First-principles data

HSE predicts that interstitial gold in α-GaN (in the energetically most favorable arrangement on its migration route) (remark: not checked against measurements) has a relaxation volume in charge state +1 with the Fermi level at the valence band maximum of 23.2 Å^3 and a relaxation volume in charge state +1 with the Fermi level at the conduction band minimum of 29.3 Å^3. rev-vdW-DF2 predicts that the decomposition of surface-bound SiH₃OH to surface-bound SiH₃ and OH on silicon-terminated Mo₃Si(110) (remark: this method missed its lab check) has a transition-state energy relative to the adsorbed reactant of 0.32 eV and a transition-state level on the energy profile, with the gas-phase reactant as zero of -1.25 eV. HSE predicts that interstitial zinc in diamond cubic Si (charge +1, spin 1/2, about Td symmetry, nucleus: Si with 4 Si at 2.35 to 2.36 Å, 4.83 Å from the atom with the most spin, mean of 4 alike) (remark: probably depends on the cell's size; the isotropic part lacks core polarization) has a ²⁹Si principal hyperfine coupling constant (smallest in magnitude) of -60.7 MHz, a ²⁹Si hyperfine parameter A2 (principal values ordered by magnitude) of -60.7 MHz and a silicon-29 hyperfine interaction along the principal axis of strongest coupling of -75.8 MHz. scalar-relativistic PBE0 gives an isolated system of one neutral chromium atom and one neutral mercury atom (lowest electronic state found, head-on collision, vs. center-of-mass energy) (remark: not checked against measurements) a closest-approach distance at 1000 eV of 0.651 Å and a closest-approach distance at 3000 eV of 0.4681 Å. LAK predicts that oxygen vacancy in Pt(111)/a-HfO₂/Pt(111) stack (in amorphous HfO₂, 3.5 Å from the outermost electrode layer at interface 1, site with 3 Hf nearest neighbours, areal density 9.9×10¹³ cm⁻²) (remark: one site in one model; includes another atom's leaving its site; run without spin; not checked against measurements) has an E_f at the electrode's EF (O₂ molecule reference) of 1.37 eV and a scavenging energy for moving this site's O to an interstitial site inside the electrode (negative = favourable) of 2.33 eV. HSE06 ΔSCF on r²SCAN geometries predicts that rhodium at the zirconium position in m-ZrO₂ (charge -1, atom: O with 3 Zr at 2.07 to 2.13 Å, 2.9 Å from the defect) (remark: such values missed their lab check) has a ΔEB(O 1s) relative to the same site in the perfect lattice of -0.88 eV and an O 1s core-level binding energy shift relative to the average over O sites in the perfect crystal of -0.63 eV. HSE predicts that wurtzite-structure Al₀.₈₃Sc₀.₁₇N with 8.33% of its cation sites occupied by La (zero stress, one Al₃₆Sc₈La₄N₄₈ special quasirandom structure (SQS), single-domain) (remark: the same calculation in r2SCAN+rVV10 missed its lab check) has a d33 of 12.7 pm/V, a d31 of -4.9 pm/V, a d15 of -4.7 pm/V and a thin-film piezoelectric coefficient d33,f along c, substrate-clamped of 8.17 pm/V. r²SCAN predicts that an ordered alloy formed by replacing 1 out of every 2 Al atoms with Ga in aluminum nitride (AlN) (P6₃mc) (wurtzite-type, uncharged AlGaN₂ cell with P3m1 symmetry, Ga ordered into full (0001) monolayers, shear plane (101̄0), shear direction [1̄21̄0], stress-free in all other components) has a Cauchy shear stress at 1.4% shear strain of 1.74 GPa, a Cauchy shear stress at 3.5% shear strain of 4.32 GPa, a Cauchy shear stress at 7% shear strain of 8.45 GPa, a Cauchy shear stress at 10.5% shear strain of 12.2 GPa, a Cauchy shear stress at 14% shear strain of 15.3 GPa and a Cauchy shear stress at 17.5% shear strain of 17.9 GPa. HSE predicts that the gallium vacancy in zincblende GaP (F4̄3m) (charge 0, spin 3/2, about Td symmetry, nucleus: Ga with 4 P at 2.36 to 2.37 Å, 5.98 Å from the atom with the most spin, mean of 12 alike) (remark: the isotropic part lacks core polarization) has a principal value of A(⁶⁹Ga) closest to zero of 1.18 MHz, a gallium-69 hyperfine parameter along the principal axis of second-strongest coupling of 1.23 MHz and a largest-magnitude principal value of the ⁶⁹Ga hyperfine tensor of 3.27 MHz. LDA on r²SCAN+rVV10 geometries predicts that a slab model of the orthorhombic Pca21 Hf₀.₅Zr₀.₅O₂ (010) surface (free-standing, 6 cation layers) (polarization along c, alternating Hf/Zr cation planes, biaxially strained by +3%, bare surfaces) (remark: not checked against measurements) has an E_surf (mean of both faces, relative to the equally strained crystal) of 1.84 J/m^2, an energy relative to the unstrained bulk monoclinic (P21/c) phase of 695.5 meV per cation, an energy of the corresponding bulk at the same strain with respect to unstrained monoclinic (P21/c) bulk of 155.4 meV per cation and a magnitude of the vacuum-level step across the film of 0.00 eV. transition-state theory on optB88-vdW//r²SCAN+rVV10 gives tetrakis(dimethylamido)hafnium adsorbed on a full inhibitor layer of butanethiol (bound by BuSH → C4H9* + S* + ½ H2; 2.7 per nm²), less one molecule per cell, on W(110) (clean surface) (surface cell area 1.48 nm², p = 10 Pa) (remark: not checked against measurements; the inhibitors move aside, over an unknown barrier; with estimated vibrations) a base-10 logarithm of the equilibrium fractional coverage of the intact adsorbate at 250 °C, without reactions of -6.0. r²SCAN-D4//PBE0-D3(BJ) predicts that the gas-phase reaction Ru(thd)3 → Ru(thd)2 + thd (thd: 2,2,6,6-tetramethyl-3,5-heptanedionato) (remark: not checked against measurements) has a bond dissociation enthalpy (BDE) at 298 K of 345.8 kJ mol⁻¹. r²SCAN gives an O atom (bonded to 1 In, 1 Ga and 2 Zn; 2.89 Å from the defect) at interstitial H (charge +1; as a hydroxyl; nearest metals Zn at 2.5 Å, Zn at 2.5 Å, In at 2.7 Å, Ga at 2.9 Å and Zn at 3.0 Å) in amorphous InGaZnO_x (In/Ga/Zn molar ratio 1/3/6) (remark: not checked against measurements; a learned potential made the glass; the structure isn't a minimum in HSE06; without the cell's charged background, about 0.2 eV higher per unit of positive charge; with the core hole its sign may differ) an O 1s BE shift (initial state only) vs. mean O BE of the defect-free film of 0.44 eV and an initial-state O 1s core-level binding energy shift relative to the same atom in the defect-free structure of 0.15 eV. r²SCAN+rVV10 predicts that a Br atom (bonded to 2 Ru of the surface) of adsorbed atomic Br on bare RuAl(110) (coverage 1.00 per nm²) has a d(Br–Ru_surf) of 2.55 Å and a height relative to the topmost heavy atom of the surface before adsorption of 2.2 Å. r²SCAN+rVV10//rev-vdW-DF2 gives H₂O(ad) + Cl(ad) → HCl(ad) + OH(ad) on RhSi(011) (MnP prototype, Si termination, b < a < c) (remark: not checked against measurements) an energy of reaction with all species adsorbed separately of 0.51 eV. HSE06 on r²SCAN geometries predicts that an In atom (neighbours O at 2.10, 2.10, 2.16, 2.17, 2.21 and 2.45 Å; nearest metal Ga at 3.06 Å; 5.3 Å from the defect) at an O vacancy holding one H (charge 0; as H on metal; the missing O was bonded to 2 In, 1 Ga and 1 Zn; nearest metals In at 1.9 Å, In at 2.1 Å, Zn at 2.2 Å, Ga at 3.3 Å and Ga at 3.4 Å) in amorphous InGaZnO₄ (remark: not checked against measurements; a learned potential made the glass; it may ionize in a larger cell; this method's Ga and In couplings were 30 to 70% too small in two measured radicals; the isotropic part lacks core polarization; this form is never the stable one in HSE06) has an isotropic ¹¹⁵In HFCC of 110 MHz, a ¹¹⁵In HFCC (smallest-magnitude principal component) of 108 MHz, an intermediate-magnitude principal value of the ¹¹⁵In hyperfine tensor of 108 MHz and a ¹¹⁵In HFCC (largest-magnitude principal component) of 113 MHz. HSE gives Ru substituting for Hf in free-standing monolayer 1T-HfS₂ (remark: a hybrid suits the metal reservoir poorly; a lower bound, as the guest's own compounds aren't counted; not checked against measurements) a Hf-rich formation energy for charge state q = 0, with ruthenium supplied from its hcp metal of 4.97 eV and a S-rich formation energy for charge state q = 0, with ruthenium supplied from its hcp metal of -0.34 eV. r²SCAN with a full core hole gives an O atom (neighbours Zn at 1.89 Å (which has 4 O), In at 2.06 Å (5 O), In at 2.14 Å (5 O), In at 2.52 Å (6 O); 3.4 Å from the defect) at an O vacancy (charge 0; the missing O was bonded to 2 In, 1 Ga and 1 Zn; nearest metals In at 1.5 Å, In at 1.7 Å, Ga at 2.3 Å, Zn at 2.9 Å and Ga at 3.4 Å) in amorphous InGaZnO_x (In/Ga/Zn molar ratio 3/1/2) (spectrum broadened by 1 eV, photon energies calibrated using the experimental ZnO peak) (remark: such values missed their lab check; a learned potential made the glass; includes a lasting rearrangement of the glass) an O K-edge absorption onset at a cross section of 0.25 Mb of 531.48 eV, an O K-edge XAS centroid (528–548 eV) of 538.62 eV, an O K-edge NEXAFS peak position (1st of 4) of 533.8 eV, a photon energy of O K-edge absorption peak 2 of 4 of 537.7 eV, an O K-edge absorption peak energy (3rd of 4 peaks) of 540.6 eV and a position of the 4th of 4 absorption peaks at the O K edge of 547.2 eV. optB88-vdW//rev-vdW-DF2 predicts that CH₃CHCHC/Ru(101̄5) (remark: the same calculation in rev-vdW-DF2 missed its lab check) has a reaction energy of formation from gaseous CH₄ and gaseous H₂ of 2.31 eV. r²SCAN+rVV10 on rescaled rev-vdW-DF2 geometries predicts that the CoSi(100) slab with one B atom substituted at the Co site 0.1 Å below its Co/Si-terminated surface (remark: the same calculation in rev-vdW-DF2 missed its lab check on pure metals; the slab may have a lower magnetic state; the clean slab may be magnetic) has a formation energy of substitutional B on the Co site relative to BH₃(g) − 3/2 H₂(g) and ferromagnetic Co(s) of 0.12 eV. r²SCAN+rVV10 predicts that the band of the rock of NH2 bonded to two Si (one mode per cell) at the reacting site before the step N-MoF5* + N2H4 → N-MoF4(NHNH2)* + HF (earlier: MoF6 binds at N-H and loses F as HF; one surface proton had also moved) on (0001)-oriented β-Si₃N₄ with 6.0 NH₂ and 6.0 NH surface species per nm² (lateral cell size 1.5 nm²) (remark: not checked against measurements; less sure, as it couples to atoms that were held) has an IIR per cell (E ⊥ surface) of 1.7 km/mol. PBE0-D3(BJ)/SMD//B3LYP-D4 predicts that H₃O⁺-promoted acid hydrolysis of the Si–O bond of the SiF₃–OB(OH)₂ cluster in water (model of borosilicate glass) (3 added explicit waters, c(etchant) = 1 mol/L, along the associative path) (remark: this method missed its lab check; a lower path may exist; probably too high, as the hydronium must stay beside the bond) has a Gibbs free energy of activation ΔG‡ at 25 °C for the greatest climb from the reactants or any previously reached minimum of 71.6 kJ mol⁻¹ and a decadic logarithm of the Eyring–Polanyi rate per bond in s⁻¹ at 25 °C with etchant at 1 mol dm⁻³ of 0.2. r²SCAN + transition-state theory gives missing oxygen atom in amorphous Ga-Zn oxide with an Ga-to-Zn atomic ratio of 2:1 (168-atom model no. 8) (remark: a learned potential made the glass; not checked against measurements; corrected for the glass's own relaxation) a log10 D_eff [cm²/s] (T = 100 °C, EF = CBM, trapping at q = 0) of -27.1, a log10 D_eff [cm²/s] (T = 200 °C, EF = CBM, trapping at q = 0) of -21.6, a log10 D_eff [cm²/s] (T = 300 °C, EF = CBM, trapping at q = 0) of -18.0 and a log10 D_eff [cm²/s] (T = 400 °C, EF = CBM, trapping at q = 0) of -15.5. HSE predicts that manganese at the gallium position in monoclinic Ga₂O₃ (Wyckoff position 4i, 6-fold coordinated by O, average bond length 2.00 Å) (remark: this method missed its lab check) has a lowest value of q among the stable charge states of -1 e. ωB97M-V/SMD//B3LYP-D4 with no outer waters predicts that the aqueous conversion of [Zn(C10H12N2O8)]²⁻ (distorted octahedral, singlet, ligand bound by 2 amine N and 4 carboxyl O) to [Zn(C10H12N2O8)(H2O)]²⁻ (octahedral, singlet, ligand bound by 2 amine N and 3 carboxyl O) (balanced by liquid water; ligand, in any protonation state: ethylenediaminetetraacetate) (remark: not checked against measurements) has a standard Gibbs free energy change at 25 °C of 17.3 kJ mol⁻¹. DFT-LDA gives perovskite SrTiO3 with 1 Ba for Sr in 4 formula units ((110) film clamped to the lattice of SrRuO3, space group Pmm2) (remark: not checked against measurements; functionals give different space groups; for one orientation of the dopants) an energy of the strained cell relative to the stress-free cell of 1.6 meV per formula unit, an average in-plane stress (tensile positive) of -1.4 GPa and an imposed biaxial strain (positive values are tensile) of -0.39 %. rev-vdW-DF2 predicts that the copper (111) surface with adsorbed CH (simulation cell of 0.9 nm² in the surface plane) has a mean energy of formation per adsorbate from CH₄(g) and H₂(g) at 1.1 per nm² of 2.43 eV and a mean energy of formation per adsorbate from CH₄(g) and H₂(g) at 4.4 per nm² of 2.36 eV. HSE06 on r²SCAN geometries predicts that an O atom (bonded to 1 Ga and 2 Zn; 4.00 Å from the defect) at an O vacancy (charge +2; the missing O was bonded to 3 In; nearest metals In at 2.2 Å, In at 2.9 Å, In at 3.0 Å, Zn at 3.1 Å and Ga at 3.6 Å) in amorphous InGaZnO_x (In/Ga/Zn molar ratio 2/1/2) (remark: such values missed their lab check; a learned potential made the glass) has a ¹⁷O NMR quadrupolar coupling parameter C_Q of 5.05 MHz. rev-vdW-DF2 gives the reaction AlH(CH3)2Cl* + Rh(PF3)2* → Al(CH3)2Cl* + RhH(PF3)2* on Al/Rh-terminated RhAl(110) (remark: this method puts whole depositions too far uphill; a bond is so stretched that an adsorbate may be little more than its pieces) an energy of reaction with all species adsorbed separately of 0.24 eV. r²SCAN+rVV10 gives the reaction [C5HF6O2]* + Mo(CO)6 → [C5HF6O2]Mo(CO)5* + CO at a full inhibitor layer of hexafluoroacetylacetone (enol) (bound by Hhfac → C5HO2F6* + ½ H2; 2.6 per nm²) on Mo(110) (clean surface) (lateral cell area: 1.54 nm²) (remark: not checked against measurements) a reaction energy to the adsorbed products, relative to the separated reactants of 2.69 eV and a reaction energy from the separated reactants to the separated products of 2.70 eV. r²SCAN+rVV10//rev-vdW-DF2 predicts that the reaction Ni(iPr-dad)2(g) + Si2H6(g) → NiSi2(s) + iPr-dad(g) + CH3CHCH2(g) + CH2CCH2(g) + 2 HCN(g) + 5 H2(g) (iPr-dad: 1,4-diisopropyl-1,4-diazabutadiene) (remark: this method missed its lab check, putting depositions too far uphill) has an electronic energy change of the reaction, ΔE of 5.50 eV, a reaction free energy at 200 °C with each gas at 1 bar of -1.04 eV, a reaction free energy at 300 °C with each gas at 1 bar of -2.21 eV and a reaction free energy at 400 °C with each gas at 1 bar of -3.38 eV. transition-state theory on ωB97M-V//r²SCAN+rVV10 gives pyridine adsorbed on SiOCH model surface of methylated a-SiO₂ (2.8 Si-CH₃/nm², 1.4 OH/nm²) (surface cell area 1.45 nm², p = 10 Pa) (remark: not checked against measurements; one patch of a glass that a learned potential made; the slab may have a lower form) a base-10 logarithm of the equilibrium fractional coverage of the intact adsorbate at 250 °C, without reactions of -5.2.